HSEsol gives LiCaAlN2 (space group P2/m) a net magnetic moment μ of 0.00 μ_B/atom. HSE06+D3 predicts that Ag2Mo4S9 (space group P2_1) has a net magnetic moment μ of 0.00 μ_B/atom. r2SCAN predicts that LiTi13Al26 (space group Pmmm) has a net magnetic moment μ of 0.03 μ_B/atom. r2SCAN predicts that LaOsIrB2 (space group Fdd2) has a net magnetic moment μ of 0.00 μ_B/atom. r2SCAN gives Fe2Al5 (space group P6_3/mmc) a net magnetic moment μ of 0.00 μ_B/atom. r²SCAN+rVV10 predicts that NaAs (space group P2_1/c) has a net magnetic moment μ of 0.00 μ_B/atom. r²SCAN+U gives Fe13Ti7O30 (space group P1) a net magnetic moment μ of 0.08 μ_B/atom. r2SCAN gives Ca2CuRuO6 (space group P2_1/c) a net magnetic moment μ of 0.00 μ_B/atom. r2SCAN gives Cu2VBr5 (space group I4/m) a net magnetic moment μ of 0.25 μ_B/atom. HSE06 predicts that Sc3InO6 (space group R-3) has a net magnetic moment μ of 0.00 μ_B/atom. r²SCAN+U gives beta-NaFeO2-type LiFeO2 a net magnetic moment μ of 0.00 μ_B/atom. HSE06 gives Be4TeSe3 (space group Pmn21) a net magnetic moment μ of 0.00 μ_B/atom. r2SCAN gives ScSbS3 (space group Pnma) a net magnetic moment μ of 0.00 μ_B/atom. OFR2 predicts that MgMo9Zn7Al18Ge (space group P1) has a net magnetic moment μ of 0.00 μ_B/atom. r²SCAN+rVV10 gives Eu4Te3 (space group R-3m) (remark: the magnetic order is undecided) a net magnetic moment μ of 4.29 μ_B/atom. r2SCAN gives Li7Zn8N8 (space group F-43m) a net magnetic moment μ of 0.00 μ_B/atom. r2SCAN gives Ti3Au2N2 (space group P-3m1) a net magnetic moment μ of 0.17 μ_B/atom. PBEsol gives ZnFe2O4 (space group Fd-3m) a net magnetic moment μ of 0.29 μ_B/atom. r²SCAN+D4 predicts that Bi2O3 (space group P-1) has a net magnetic moment μ of 0.00 μ_B/atom. r2SCAN predicts that Cr7C5 (space group Cmcm) has a net magnetic moment μ of 0.00 μ_B/atom. r2SCAN gives Ca16PtS15 (space group Im-3m) a net magnetic moment μ of 0.00 μ_B/atom. r2SCAN predicts that Ca6Sc2O9 (space group P-31m) has a net magnetic moment μ of 0.00 μ_B/atom. r2SCAN gives Rb2Ti2O5 (space group P4/nmm) a net magnetic moment μ of 0.00 μ_B/atom. r²SCAN+U+rVV10 predicts that TiMoSiO4(PO4)2 (space group P-1) has a net magnetic moment μ of 0.00 μ_B/atom.